Calculations on TaSiC₂ (space group P3m1, #156) (uniaxial strain ε = -3% along [112̄0]) with LDA yield a mean transverse strain of 0.669 %.
Calculations on In₅AlP₆ (space group P4̄m2, #115) (uniaxial strain ε = -1.2% along [001]) with GGA-PBE yield a mean transverse strain of 0.407 %.
With GGA-PBE, we obtain for CoPt₄Ni₃Si₈ (space group Pm, #6) (uniaxial strain ε = +1.6% along [001]) a mean transverse strain of -0.493 %.
With GGA-PBE, we obtain for Zr₂In₃Al₃ (space group P4̄m2, #115) (uniaxial strain ε = +1.5% along [001]) a mean transverse strain of -0.570 %.
With PBE+D3(BJ), we obtain for NbW₃SSe₇ (space group P3m1, #156) (uniaxial strain ε = +1% along [11̄00]) a mean transverse strain of -0.174 %.
With GGA-PBEsol, we obtain for L10 NiFe (space group P4/mmm) (+1% uniaxial strain along [001]) a mean transverse strain of -0.383 %.
Calculations on In₃GaAs₄ (space group R3m, #160) (uniaxial strain ε = +1.2% along [0001]) with GGA-PBE yield a mean transverse strain of -0.254 %.
With GGA-PBEsol, we obtain for GaAl2As3 (space group I-4m2) (+1% uniaxial strain along [001]) a mean transverse strain of -0.325 %.
With GGA-PBEsol, we obtain for IrCo (space group R-3m) (+2.4% uniaxial strain along [0001]) a mean transverse strain of -0.370 %.
With GGA-PBE, we obtain for SrBiFeMnO₆ (space group R3, #146) (uniaxial strain ε = -4.5% along [0001]) a mean transverse strain of 1.038 %.
With GGA-PBE, we obtain for ZrTi₃O₈ (space group P4̄m2, #115) (uniaxial strain ε = -1.5% along [001]) a mean transverse strain of 0.459 %.
Calculations on B₂AsSb (space group R3m, #160) (uniaxial strain ε = +1% along [0001]) with GGA-PBEsol yield a mean transverse strain of -0.123 %.
With r²SCAN, we obtain for Cr₄S₃Se₃ (space group R3, #146) (uniaxial strain ε = -0.8% along [0001]) a mean transverse strain of 0.184 %.
With GGA-PBE, we obtain for InGaZnO₄ (space group R3m, #160) (uniaxial strain ε = +1.5% along [11̄00]) a mean transverse strain of -0.505 %.
With GGA-PBEsol, we obtain for GaAl₃P₃As (space group R3m, #160) (uniaxial strain ε = +2% along [0001]) a mean transverse strain of -0.402 %.
Calculations on HfNbP2 (space group P-6m2) (+1.5% uniaxial strain along [1-100]) with GGA-PBEsol yield a mean transverse strain of -0.449 %.
Calculations on CsPbBr₂I (space group P4/mmm, #123) (uniaxial strain ε = -1.6% along [110]) with GGA-PBEsol yield a mean transverse strain of 0.580 %.
With PBE+D3(BJ), we obtain for VSnSe₄ (space group P3̄m1, #164) (uniaxial strain ε = +1% along [112̄0]) a mean transverse strain of -0.324 %.
With GGA-PBEsol, we obtain for PbSn₄S₅ (space group I4/mmm, #139) (uniaxial strain ε = +1% along [110]) a mean transverse strain of -0.087 %.
Calculations on SnMoS₄ (space group P6̄m2, #187) (uniaxial strain ε = +1.5% along [0001]) with PBE+D3(BJ) yield a mean transverse strain of -0.050 %.
With PBE+D3(BJ), we obtain for MoWSe₄ (space group P3̄m1, #164) (uniaxial strain ε = +2.4% along [112̄0]) a mean transverse strain of -0.436 %.
With GGA-PBE, we obtain for MgMnGe (space group P4/nmm, #129) (uniaxial strain ε = -0.75% along [001]) a mean transverse strain of 0.168 %.
Calculations on BaHg2As2 (space group I4/mmm) (-2.4% uniaxial strain along [110]) with GGA-PBEsol yield a mean transverse strain of 0.759 %.
With GGA-PBE, we obtain for zircon-type TmVO₄ (uniaxial strain ε = -1% along [110]) a mean transverse strain of 0.392 %.
Calculations on AlB2-type YB₂ (uniaxial strain ε = -1.5% along [11̄00]) with GGA-PBEsol yield a mean transverse strain of 0.224 %.
With GGA-PBEsol, we obtain for WS₂ (space group P2₁/c, #14) (uniaxial strain ε = -2% along [001]) a mean transverse strain of 0.262 %.
Calculations on MgSnAs₂ (space group R3m, #160) (uniaxial strain ε = +1.5% along [0001]) with GGA-PBE yield a mean transverse strain of -0.285 %.
Calculations on BaSrTi₂O₆ (space group P4/mmm, #123) (uniaxial strain ε = -0.8% along [001]) with GGA-PBE yield a mean transverse strain of 0.209 %.
Calculations on La₂O₂Se (space group P3̄m1, #164) (uniaxial strain ε = -1% along [0001]) with GGA-PBEsol yield a mean transverse strain of 0.297 %.
With GGA-PBEsol, we obtain for 4H-SiC (uniaxial strain ε = -0.5% along [0001]) a mean transverse strain of 0.049 %.
With GGA-PBEsol, we obtain for HgSnN₂ (space group R3m, #160) (uniaxial strain ε = -1.2% along [112̄0]) a mean transverse strain of 0.466 %.
Calculations on Li₂MgMn₃O₈ (space group R3̄m, #166) (uniaxial strain ε = -1.2% along [0001]) with GGA-PBEsol yield a mean transverse strain of 0.209 %.